r2SCAN+rVV10 predicts that the reaction OH* + Hacac → acac* + H2O (Hacac = acetylacetone (enol)) on amorphous SiO₂ surface bearing 4.1 OH groups per nm² (1.45 nm² cell) (remark: this method missed its lab check on barriers; a higher saddle may lie on the way; one patch of a glass that a learned potential made; the slab has a lower form) has an activation barrier (from the adsorbed state) of 1.35 eV and a transition-state energy (relative to the separated reactants) of 0.20 eV.

RPBE//r2SCAN+rVV10 gives the reaction AlCl2* → AlCl* + Cl* (decomposition of an adsorbed fragment; the group's Cl moves to a surface Si atom that is two bonds from its site, and its Al atom bonds to a surface Si atom that is three or more bonds from its site) at the two atoms of one dimer (Si-AlCl2 and Si-Cl) on otherwise clean silicon (001)-(2×1) surface (2.36 nm² cell) (remark: r2SCAN+rVV10 missed its lab check on barriers; the saddle may be that of another motion; the surface rearranged as it relaxed) an activation barrier (from an intermediate) of 0.31 eV, a reverse barrier (from an intermediate) of 0.31 eV and an overall barrier (largest rise from any state to a later one) of 0.40 eV.

rev-vdW-DF2//r2SCAN+rVV10 gives the etch step (*Ge)2(*GeH)SiH + Cl2(g) → (*Ge)2SiHCl + *GeHCl (Cl2 breaking the Si-Ge dimer bond) on Si0.5Ge0.5(100)-(2×1), with one H on each dimer atom (at a site where one Si atom starts bonded to H at 1.49, Ge at 2.38, Ge at 2.39, Ge at 2.44 Å, 1.22 nm² cell) (remark: r2SCAN+rVV10 missed its lab check on barriers; a lower path may exist; one random arrangement of the alloy) an activation barrier (from the adsorbed state) of 0.18 eV, a transition-state energy (relative to the separated reactants) of -0.06 eV, a reverse barrier of 2.89 eV and an overall barrier (largest rise from any state to a later one) of 0.18 eV.

RPBE//r2SCAN+rVV10 gives the reaction N-H* + SiMe3(NMe2) → N-SiMe3* + HNMe2 (first ligand exchange) on amorphous Si3N4 with 4.3 NH2 and 4.3 NH per nm² (1.16 nm² cell) (remark: r2SCAN+rVV10 missed its lab check on barriers; its edge-sharing tetrahedra may be unusually reactive; one patch of a glass that a learned potential made) an activation barrier (from the adsorbed state) of 1.57 eV, a transition-state energy (relative to the separated reactants) of 1.90 eV, a reverse barrier (from the adsorbed products) of 1.53 eV and an overall barrier (largest rise from any state to a later one, desorption included) of 1.90 eV.